First-principles data

reaction of the HF$_{2}$⁻ anion with Si(OH)$_{3}$–NHBH$_{2}$ (model compound for SiBN) that cleaves the Si–N linkage in water, 3 additional explicit water molecules, 1 M etchant, associative mechanism by PBE0-D3(BJ)/SMD//B3LYP-D4 (remark: this method missed its lab check) => Gibbs energy of the reactant complex relative to the separated reactants (25 °C) 3.5 kJ/mol, Gibbs energy of the first transition state relative to the separated reactants (Si-F forms, 25 °C) 62.5 kJ/mol, Gibbs energy of the first intermediate relative to the separated reactants (adduct, 25 °C) 33.5 kJ/mol, Gibbs energy of the second intermediate relative to the separated reactants (adduct, 25 °C) 71.9 kJ/mol, Gibbs energy of the third transition state relative to the separated reactants (Si-N breaks, 25 °C) 74.7 kJ/mol, Gibbs energy of the product complex relative to the separated reactants (25 °C) -44.5 kJ/mol
reaction of the HF$_{2}$⁻ anion with GeF$_{3}$–SiH$_{3}$ (model compound for SiGe) that cleaves the Ge–Si linkage in water, 3 additional explicit water molecules, 1 M etchant, associative mechanism by r2SCAN-D4/SMD//B3LYP-D4 (remark: this method missed its lab check) => Gibbs energy of the reactant complex relative to the separated reactants (25 °C) 23.7 kJ/mol, Gibbs energy of the first intermediate relative to the separated reactants (adduct, 25 °C) -16.7 kJ/mol, Gibbs energy of the second transition state relative to the separated reactants (Ge-F forms and H transfer, 25 °C) -9.8 kJ/mol, Gibbs energy of the second intermediate relative to the separated reactants (adduct, 25 °C) -15.0 kJ/mol, Gibbs energy of the third transition state relative to the separated reactants (Ge-Si breaks and H transfer, 25 °C) 99.1 kJ/mol, Gibbs energy of the product complex relative to the separated reactants (25 °C) -59.2 kJ/mol